When Al2AsSb (space group #160) (+2.4% biaxial strain in the (10-10) plane, other dimensions held) is calculated with MACE-MPA-0+D3(BJ) (machine-learned potential), the energy relative to the unstrained cell is 13.93 meV/atom and the mean in-plane stress, positive in tension is 3.407 GPa.
We ran DFT (PBEsol) on Y3Si6N11 (space group #100) (+1% biaxial strain in the (001) plane) and found that its energy relative to the unstrained cell is 2.561 meV/atom and its mean in-plane stress, positive in tension is 3.570 GPa.
When Sc2YN3 (space group #12) (-0.5% biaxial strain in the (100) plane) is calculated with PET-OMat-S (machine-learned potential), the energy relative to the unstrained cell is 0.848 meV/atom and the mean in-plane stress, positive in tension is -2.129 GPa.
When TiHfSr2O6 (space group #225) (+2% biaxial strain in the (001) plane) is calculated with DFT (PBEsol) (remark: doubtful), the energy relative to the unstrained cell is 11.50 meV/atom.
We ran PET-OMAD-S (machine-learned potential) on Zr3CN (space group #161) (+2% biaxial strain in the (10-10) plane) and found that its energy relative to the unstrained cell is 11.57 meV/atom and its mean in-plane stress, positive in tension is 6.240 GPa.
We ran PET-MAD-S 1.6 (machine-learned potential) on a sheet of ZrSn3S8 (-2.4% biaxial strain in its plane) and found that its energy relative to the unstrained cell is 13.52 meV/atom and its mean in-plane stress, positive in tension is -2.402 N/m.
When FeNi (space group #12) (-1.6% uniaxial strain along [001]) is calculated with PET-OMat-S (machine-learned potential), the energy relative to the unstrained cell is 2.140 meV/atom and the uniaxial stress, positive in tension is -3.760 GPa.
We ran MACE-MPA-0 (machine-learned potential) on tetragonal barium dioxide (+1% biaxial strain in the (110) plane) and found that its energy relative to the unstrained cell is 1.724 meV/atom and its mean in-plane stress, positive in tension is 1.542 GPa.
We ran PET-OMat-S (machine-learned potential) on NiSe (nickel monoselenide) (space group #131) (-1.5% uniaxial strain along [001]) and found that its energy relative to the unstrained cell is 1.384 meV/atom and its uniaxial stress, positive in tension is -1.535 GPa.
We ran Stillinger-Weber (force field) on hexagonal gallium mononitride (+2% uniaxial strain along [1-100], other dimensions held) and found that its energy relative to the unstrained cell is 5.021 meV/atom and its uniaxial stress, positive in tension is 6.997 GPa.
When Ga3InN3Sb (space group #156) (+2% biaxial strain in the (0001) plane) is calculated with GFN1-xTB (tight binding), the energy relative to the unstrained cell is 7.817 meV/atom and the mean in-plane stress, positive in tension is 3.752 GPa.
We ran DFT (PBEsol) on AlInO3 (space group #146) (-1% biaxial strain in the (0001) plane) and found that its energy relative to the unstrained cell is 2.995 meV/atom and its mean in-plane stress, positive in tension is -4.138 GPa.
When SiO2 (silicon(IV) oxide) (space group #5) (+2% biaxial strain in the (001) plane, other dimensions held) is calculated with DFT (PBE) (remark: doubtful), the energy relative to the unstrained cell is 5.550 meV/atom.
When PbSnP2 (space group R3m) (+4.5% biaxial strain in the (0001) plane, other dimensions held) is calculated with DFT-LDA, the energy relative to the unstrained cell is 34.05 meV/atom and the mean in-plane stress, positive in tension is 3.697 GPa.
We ran rigid-ion Morse (force field) on Sr2ZrTiO6 (space group I4/m) (-3% biaxial strain in the (110) plane) and found that its energy relative to the unstrained cell is 25.75 meV/atom and its mean in-plane stress, positive in tension is -11.14 GPa.
When AlGa3In2N6 (space group #8) (-3% biaxial strain in the (001) plane) is calculated with GFN1-xTB (tight binding), the energy relative to the unstrained cell is 12.26 meV/atom and the mean in-plane stress, positive in tension is -4.781 GPa.
When Ga4SbAs3 (space group P-43m) (+3% uniaxial strain along [110]) is calculated with PET-OMAD-S (machine-learned potential), the energy relative to the unstrained cell is 5.876 meV/atom and the uniaxial stress, positive in tension is 2.552 GPa.
When Al2In4P5Sb (space group #6) (-4.5% uniaxial strain along [001]) is calculated with SCAN (remark: doubtful: it includes the strain energy of another functional's geometry), the energy relative to the unstrained cell is 19.93 meV/atom.
We ran optB88-vdW on LuNaO2 (space group #141) (+2.25% biaxial strain in the (001) plane, other dimensions held) and found that its energy relative to the unstrained cell is 12.63 meV/atom and its mean in-plane stress, positive in tension is 6.447 GPa.
We ran DFT (PBE) on zinc-blende aluminium antimonide (-3% uniaxial strain along [111], other dimensions held) and found that its energy relative to the unstrained cell is 8.717 meV/atom and its uniaxial stress, positive in tension is -3.090 GPa.
When BaTiO3 (space group Amm2) (+2.4% biaxial strain in the (001) plane, other dimensions held) is calculated with PET-MAD-S 1.6 (machine-learned potential), the energy relative to the unstrained cell is 15.04 meV/atom and the mean in-plane stress, positive in tension is 7.260 GPa.
We ran PET-OMat-S (machine-learned potential) on w-boron nitride (+1% biaxial strain in the (10-10) plane) and found that its energy relative to the unstrained cell is 3.540 meV/atom and its mean in-plane stress, positive in tension is 9.295 GPa.
We ran PET-OMat-S (machine-learned potential) on NiPdPtFe (space group #65) (+0.75% biaxial strain in the (001) plane) and found that its energy relative to the unstrained cell is 1.541 meV/atom and its mean in-plane stress, positive in tension is 2.412 GPa.
When bcc elemental iron (+2% biaxial strain in the (001) plane, other dimensions held) is calculated with EAM (force field), the energy relative to the unstrained cell is 11.16 meV/atom and the mean in-plane stress, positive in tension is 7.370 GPa.
When AlGaIn2O6 (space group #146) (+1.5% biaxial strain in the (11-20) plane, other dimensions held) is calculated with DFT (PBEsol), the energy relative to the unstrained cell is 5.809 meV/atom and the mean in-plane stress, positive in tension is 5.961 GPa.
When a 2D form of SnGeSb4Te8 (-0.8% uniaxial strain in its plane, at right angles to a shortest lattice vector) is calculated with DFT (PBE), the energy relative to the unstrained cell is 0.362 meV/atom and the uniaxial stress, positive in tension is -0.604 N/m.
When AlGaIn2Sb4 (space group #156) (+2.4% biaxial strain in the (0001) plane) is calculated with DFT (PBEsol), the energy relative to the unstrained cell is 10.68 meV/atom and the mean in-plane stress, positive in tension is 2.196 GPa.
When vacancy-ordered double perovskite cesium chlorostannate (-3% biaxial strain in the (110) plane) is calculated with PET-OMAD-S (machine-learned potential), the energy relative to the unstrained cell is 4.215 meV/atom and the mean in-plane stress, positive in tension is -0.745 GPa.
We ran PET-OMat-S (machine-learned potential) on Ti2Hf2CN3 (space group #160) (+2% biaxial strain in the (0001) plane) and found that its energy relative to the unstrained cell is 13.10 meV/atom and its mean in-plane stress, positive in tension is 9.458 GPa.
We ran DFT (PBEsol) on InAl3NAs3 (space group Cm) (+1% biaxial strain in the (001) plane) and found that its energy relative to the unstrained cell is 1.337 meV/atom and its mean in-plane stress, positive in tension is 1.078 GPa.
We ran MACE-MPA-0 (machine-learned potential) on CoFeMn2 (space group #123) (+1% uniaxial strain along [001]) and found that its energy relative to the unstrained cell is 0.468 meV/atom and its uniaxial stress, positive in tension is 1.224 GPa.
When VCsBr3 (space group #194) (+1.5% biaxial strain in the (0001) plane) is calculated with PET-OMat-S+D3(BJ) (machine-learned potential), the energy relative to the unstrained cell is 1.463 meV/atom and the mean in-plane stress, positive in tension is 0.471 GPa.